Simulation summary

pristine InP(110), C atom (bonded to 3 H and N; one of 6 alike) of intact adsorbed HfCp(NMe2)3, at a coverage of 0.68/nm²
functional: r2SCAN ΔSCF on r2SCAN+rVV10 geometries
remark: not checked against measurements
shift in C 1s core-electron binding energy (CEBE) from C coordinated to 3 H and one N in an isolated HfCp(NMe2)3 molecule: 0.39 eV
initial-state contribution to the C 1s core-level shift relative to C bonded to 3 H and N in gas-phase HfCp(NMe2)3: 1.21 eV
core-hole screening contribution to the C 1s BE shift (referenced to C with 3 H and one N as bonded neighbors in HfCp(NMe2)3 vapor): -0.82 eV

reaction Zr(cyclo[CCHCHCHCH])(Cp)* → Zr(Cp)* + cyclo[CCHCHCHCH]* on Si-terminated ZrSi2(021) (axes c < a < b)
functional: harmonic transition-state theory on rev-vdW-DF2
remark: this method missed its lab check on barriers
log10(kf/s⁻¹) at 200 °C: -5.8
log10(kf/s⁻¹) at 300 °C: -2.5
log10(kf/s⁻¹) at 400 °C: -0.1
log10 kb (s⁻¹ per site, unit coverages) at 300 °C: 1.2

an antiparallel bilayer of CdI2-type ZnBr2 on ZrSe2 in AbC BaC stacking, sites lettered from the bottom, anions in capitals, strained to a common lattice
functional: optB86b-vdW
remark: not checked against measurements
calculated energy gap: 0.35 eV

first-order saddle point on the gas-phase protolysis pathway from InCl₃ + CH₃SH to In(CH₃S)Cl₂ + HCl, singlet PES
functional: ωB97X-D3(BJ)
magnitude of the imaginary wavenumber: 310 cm⁻¹
net charge of the first reactant fragment from Hirshfeld population analysis: -0.06 e

Ge_Ga defect near the Al₂O₃/In₀.₅Ga₀.₅As(001) interface with cation termination, 3.6 Å into In₀.₅Ga₀.₅As from interface 1 (cation-terminated top (001) face of In₀.₅Ga₀.₅As, in contact with Al₂O₃)
functional: HISS
remark: one site in one model; one charge is only metastable; the same calculation in HSE06 missed its lab check
defect transition level (+1/0) above EV of In₀.₅Ga₀.₅As: 1.40 eV

magnesium and tantalum co-doped Hf₀.₅Zr₀.₅O₂, monoclinic P21/c polymorph, 6.25% and 12.5% of cation sites respectively, relaxed lattice parameters and positions (zero stress), one Hf₁₃Zr₁₃Ta₄Mg₂O₆₄ SQS, no configurational averaging
functional: r2SCAN+rVV10
remark: not checked against measurements
shortest axis of the pseudocubic unit cell: 5.080 Å
intermediate axis length of the pseudocubic unit cell: 5.177 Å
pseudocubic long-axis length: 5.257 Å

amorphous In-Ga-Zn oxide (In:Ga:Zn = 2:1:3), O atom (bonded to 4 Zn; 2.91 Å from the defect) at an O vacancy (charge 0; the missing O was bonded to 1 In, 1 Ga and 2 Zn; nearest metals Zn at 1.6 Å, Zn at 1.6 Å, In at 2.0 Å, Ga at 2.3 Å and Zn at 3.3 Å)
functional: HSE06 on r2SCAN geometries
remark: such values missed their lab check; a learned potential made the glass
oxygen-17 quadrupolar coupling C_Q: -2.30 MHz

Rh(CH2CHCH2)(CO)2 adsorbed on Si-terminated MnP-type RhSi(011) (axes b < a < c) precovered with 3.8 CH2CHCH2 per nm², 1.58 nm² cell
functional: rev-vdW-DF2
remark: the layer has a lower arrangement that the search missed
q_ads (Bader): -1.32 e
Δφ on adsorption: 0.17 eV
upper end of the adsorbate's harmonic vibrational spectrum: 3154 cm⁻¹

amorphous Ga-Zn oxide (Ga:Zn = 1:1), O atom (bonded to 1 Ga and 2 Zn; 2.92 Å from the defect) at an O vacancy holding two H (charge 0; as two H on metals; the missing O was bonded to 1 Ga and 2 Zn; nearest metals Ga at 1.8 Å, Zn at 2.0 Å, Zn at 2.1 Å, Zn at 2.8 Å and Zn at 3.7 Å)
functional: r²SCAN
remark: such values missed their lab check; a learned potential made the glass
oxygen-17 quadrupolar coupling C_Q: 3.64 MHz
electric-field-gradient (EFG) asymmetry η: 0.54

amorphous Ga-Zn oxide (Ga:Zn = 2:1), O atom (bonded to 3 Ga; 2.67 Å from the defect) at interstitial H (charge -1; as H on metal; nearest metals Zn at 1.6 Å, Ga at 1.9 Å, Ga at 2.9 Å, Ga at 2.9 Å and Ga at 3.0 Å)
functional: LAK on r2SCAN geometries
remark: such values missed their lab check; a learned potential made the glass; usually not the lowest form at this charge
oxygen-17 quadrupolar coupling C_Q: 4.98 MHz

the reaction AlI3* → AlI2* + I* on Al/Sc-terminated Al3Sc(111) precovered with 2.5 acac per nm², 2.03 nm² cell, acac: acetylacetonate
functional: rev-vdW-DF2
remark: this method missed its lab check on clean surfaces' barriers; the layer rearranges into a higher form than its reference, and a lower one may exist; the clean surface's cell may differ in width
transition-state destabilisation relative to the clean surface, both energies referenced to the gas (positive = less stable): 0.79 eV

amorphous indium zinc oxide with an atomic In:Zn ratio of 1:1, Zn atom (bonded to 4 O; 3.90 Å from the defect) at an O vacancy (charge +2; the missing O was bonded to 4 In; nearest metals In at 2.3 Å, In at 2.5 Å, In at 2.7 Å, In at 2.8 Å and Zn at 3.1 Å)
functional: HSE06 on r2SCAN geometries
remark: such values missed their lab check; a learned potential made the glass; includes a lasting rearrangement of the glass; the sign means little, as η is near 1
⁶⁷Zn C_Q: 13.2 MHz

w-AlN(0001) capacitor (Pt(111) electrodes, shorted, V = 0), 8 cation planes thick, fcc Pt strained to fit the film, abrupt single-domain model, with 1/3 N removed for each outermost cation at its top interface, polarized toward the top interface
functional: PBEsol on r2SCAN+rVV10 geometries
remark: not checked against measurements; an electrode reconstructed; an electrode reconstructed in the reference capacitor; includes any change in the interface's reconstruction
energy change from the stoichiometric interface (relative to N2 at 0 K, uncorrected): 2.88 eV per N removed

aqueous cleavage of the Si-O bond of Si(OH)3-OGe(OH)3 (a cluster model of SiGe's oxide) by two HF, 3 extra explicit H2O, [preassociated etchant] = 1 M, associative mechanism
functional: r2SCAN-D4/SMD//B3LYP-D4
remark: this method missed its lab check; a lower path may exist
Gibbs energy of activation at 25 °C taken as the largest increase from the reactants or any preceding minimum: 43.7 kJ/mol
log10(k_Eyring/s⁻¹) per bond at 25 °C with 1 mol/L pre-associated etchant: 5.1

hexagonal GeO₂, Ca-for-Ge substitution (Ca_Ge)
functional: r²SCAN
remark: this charge state isn't settled
Ca–O nearest-neighbour bond length for charge +4: 2.23 Å
distance of the Ca atom from the lattice site, charge +4: 2.23 Å
Ca–O nearest-neighbour bond length for charge +3: 2.21 Å
distance of the Ca atom from the lattice site, charge +3: 2.11 Å
Ca–O nearest-neighbour bond length for charge 0: 2.30 Å
distance of the Ca atom from the lattice site, charge 0: 1.43 Å

Hf1 O4 Zr1 [Pc, monoclinic], vacancy-vacancy pair (V_O–V_O), on the O site with 2 Hf + 1 Zr neighbours at a mean 2.11 Å and the O site with 2 Hf + 2 Zr neighbours at a mean 2.19 Å, net spin 0 μB at charge +2 and 1 μB at charge +1
functional: DD-r2SCAN
remark: a lower electronic state was found; such values missed their lab check
Eem for electron capture at q = +2 (vertical, if radiative): 0.91 eV
E_opt (vertical), electron photoionization to the conduction band from charge +1: 3.37 eV

4H-SiC, As-Mg pair (As_Si–Mg_Si), 4H polytype, charge -1, C1 symmetry, local vibrational mode: the 4th highest of 5, mostly of atoms other than the defect's Mg, in a phonon gap
functional: r²SCAN
remark: the structure may be metastable in r2SCAN
kinetic energy distribution (KED) fraction for one carbon atom 2.07 Å from the defect's magnesium: 0.35
kinetic energy distribution (KED) fraction for one carbon atom 2.09 Å from the defect's magnesium: 0.18
proportion of the vibrational mode's kinetic energy localised on the magnesium of the defect: 0.07
kinetic energy distribution (KED) fraction for one carbon atom 2.06 Å from the defect's magnesium: 0.05

Al2 Pt1 [Fm-3m, cubic], Mg-for-Al substitution (Mg_Al)
functional: optB86b-vdW on r2SCAN geometries
remark: not checked against measurements
solution energy of Mg relative to bulk Mg and bulk Al: 0.46 eV

amorphous In-Ga-Zn-O (In:Ga:Zn = 1:4:1), O atom (bonded to 3 Ga and 1 Zn; 3.15 Å from the defect) at an O vacancy (charge 0; the missing O was bonded to 1 In and 3 Ga; nearest metals Ga at 1.5 Å, Ga at 2.0 Å, Ga at 2.4 Å, In at 2.5 Å and Ga at 3.2 Å)
functional: r²SCAN
remark: not checked against measurements; a learned potential made the glass; with the core hole its sign may differ
O 1s BE shift (initial state only) vs. mean O BE of the defect-free film: 0.03 eV
initial-state chemical shift of the O 1s XPS binding energy from the same atom's defect-free value: -0.33 eV

MgCl₂(10-14), ligand transfer Cl* + Hacnac → acnac* + HCl (acnac = 4-iminopent-2-en-2-olate), which hands acnac to a top Mg atom (originally bonded to 5 Cl), in-plane supercell area: 1.56 nm2
functional: RPBE//r2SCAN+rVV10
remark: not checked against measurements
adsorption energy before reaction (negative if bound): -0.50 eV
ΔE_rxn (separated reactants → adsorbed products, before desorption): 1.23 eV
energy of reaction from isolated reactants to desorbed products, with the surface in its most stable structure found: 0.56 eV

amorphous In-Ga-Zn-O (In:Ga:Zn = 5:1:3), O atom (bonded to 2 In and 2 Zn; 3.79 Å from the defect) at an O vacancy holding two H (charge 0; as two H on metals; the missing O was bonded to 2 In and 2 Zn; nearest metals In at 2.1 Å, Zn at 2.3 Å, In at 2.4 Å, Zn at 2.6 Å and Zn at 3.7 Å)
functional: r²SCAN
remark: such values missed their lab check; a learned potential made the glass
oxygen-17 quadrupolar coupling C_Q: -1.77 MHz
electric-field-gradient (EFG) asymmetry η: 0.45

Mg1 O1 [Fm-3m, cubic], Na-Na pair (Na_Mg–Na_Mg), minimum-energy configuration at every charge state
functional: DD-r2SCAN
remark: the pair may not be bound; not checked against measurements
(−/2−) defect level above the top of the valence band: 2.06 eV
pressure derivative of the (-1/-2) level position above the valence-band maximum: 7 meV/GPa
d[EC − ε(-1/-2)]/dP: 58 meV/GPa

B1 P1 [F-43m, cubic], tensile loading in the [100] direction, uniaxial stress state
functional: r²SCAN
remark: past the first instability in r2SCAN
energy relative to the unstrained structure at 30% tensile strain: 910.6 meV/atom
energy relative to the unstrained structure at 32.5% tensile strain: 1039.8 meV/atom
energy relative to the unstrained structure at 35% tensile strain: 1170.3 meV/atom
energy relative to the unstrained structure at 37.5% tensile strain: 1300.7 meV/atom
energy relative to the unstrained structure at 40% tensile strain: 1428.7 meV/atom

(101)-oriented α-cristobalite SiO₂ with a single-silanol surface concentration of 4.9 × 10¹⁴ cm⁻², C atom (in C2H6Ga; bonded to 2 H, C and Ga) of the adsorbed product of the step O-GaEt2* → O-GaHEt* + CH2=CH2 (earlier: GaEt3 binds at O-H and loses Et as C2H6), at a coverage of 0.61/nm²
functional: r2SCAN+rVV10
remark: the product may have lower forms
bonded C–H distance: 1.09 Å
C–C bond length: 1.53 Å
bonded C–Ga distance: 1.95 Å
vertical distance above the highest heavy atom of the adsorbate-free surface: 2.2 Å

amorphous indium zinc oxide with an atomic In:Zn ratio of 1:3, O atom (bonded to 1 In and 3 Zn; 2.99 Å from the defect) at an O vacancy (charge +2; the missing O was bonded to 2 In and 1 Zn; nearest metals In at 2.4 Å, In at 2.4 Å, Zn at 2.7 Å, Zn at 3.0 Å and Zn at 3.4 Å)
functional: HSE06 on r2SCAN geometries
remark: such values missed their lab check; a learned potential made the glass
oxygen-17 quadrupolar coupling C_Q: 2.44 MHz

C [Fd-3m, cubic], tungsten replacing carbon at the Shockley partial of 30° character, Burgers vector 1/6⟨112⟩, line along ⟨110⟩, glide plane (111), core structure: glide set, with its core atoms paired along the line, one defect per 10.1 Å of line
functional: dielectric-dependent r2SCAN hybrid on r2SCAN geometries
remark: the same calculation in r2SCAN missed its lab check in Si
binding energy to the dislocation (positive = attractive) for a mid-gap Fermi level, charge state -2 at the core and 0 in the bulk: 4.67 eV

amorphous indium zinc oxide with an atomic In:Zn ratio of 1:2, O atom (bonded to 2 In and 2 Zn; 3.43 Å from the defect) at interstitial H (charge +1; as a hydroxyl; nearest metals Zn at 2.3 Å, In at 2.5 Å, In at 2.6 Å, In at 2.8 Å and In at 2.9 Å)
functional: LAK on r2SCAN geometries
remark: such values missed their lab check; a learned potential made the glass
oxygen-17 quadrupolar coupling C_Q: -2.10 MHz

amorphous In-Ga-Zn-O (In:Ga:Zn = 4:1:1), metal with a share of the trapped electrons at an O vacancy holding one H (charge -1; with two electrons trapped on metals)
functional: LAK on r2SCAN geometries
remark: such values missed their lab check, which had only other elements; a learned potential made the glass; most sites may ionize in a larger cell; some sites aren't minima in HSE06; some sites include a lasting rearrangement of the glass; most sites are probably less stable than at charge +1
mean abs(C_Q) of ¹¹⁵In over 33 sites where the atom is In: 247 MHz
minimum magnitude of the ¹¹⁵In quadrupolar coupling constant C_Q over 33 In sites: 116 MHz
largest absolute ¹¹⁵In quadrupole coupling constant C_Q among 33 sites where the atom is In: 415 MHz
1σ dispersion in the magnitude of C_Q (e²qQ/h) for ¹¹⁵In over 33 indium sites: 68 MHz
¹¹⁵In NMR quadrupolar coupling magnitude abs(C_Q), averaged over the 5 sites with 3 In–O bonds each: 264 MHz
¹¹⁵In NMR quadrupolar coupling magnitude abs(C_Q), averaged over the 18 sites with 4 In–O bonds each: 258 MHz

clean ZrN(100), ordered monolayer of the amine C4H11N (R-NH2 → RNH2*, R = butyl), 3.82 molecules/nm², 2 per cell
functional: rev-vdW-DF2
remark: this kind of calculation missed its lab check; such changes were mostly too negative; its size may be too small, as electrons can leak through the layer
ΔWF upon coating: -0.96 eV

amorphous indium gallium oxide with an atomic In:Ga ratio of 2:1, In atom (bonded to 6 O at 2.11 to 2.25 Å), quenched, defect-free, sample ID 6
functional: LAK on r2SCAN geometries
remark: such values missed their lab check, which had only other elements; a learned potential made the glass
¹¹⁵In C_Q: 41 MHz

a Ge vacancy near the interface of SiO2 on relaxed Si0.25Ge0.75(001), 3.3 Å into the Si0.25Ge0.75 from interface 2, at a site bonded to 3 Ge + 1 Si
functional: r²SCAN
remark: one site in one model; a metastable level in HSE06; the defect moves or rebonds away from this site; its rebonding leaves an atom further out short of a bond; not converged with the cell's size; the same calculation in HSE06 missed its lab check
defect transition level (-3/-4) above EV of Si₀.₂₅Ge₀.₇₅: 0.32 eV

hydrogen-terminated silicon (100)-(2×1) with one hydrogen atom at each end of every dimer, band of the C-H stretch of CH bonded to two C and Si (one mode per cell) at the reacting site after the step Si-H* + CoCp2 → Si-C5H5* + CoH(C5H5), slab model with a cell area of 1.2 nm²
functional: rev-vdW-DF2
remark: not checked against measurements; the product may have lower forms
IIR per cell (E ⊥ surface): 0.2 km/mol